DFT results

| Compound | System | Theory | Remark | ⁷¹Ga quadrupole coupling C_Q (eQV_zz/h) [MHz] | η_Q |
|---|---|---|---|---|---|
| low-density a-InGaZnO₄ (ρ = 4.75 g/cm³) | Ga atom (bonded to 4 O at 1.83 to 1.89 Å), quenched sample no. 4, free of defects | r²SCAN | such values missed their lab check; a learned potential made the glass | 15.0 | 0.55 |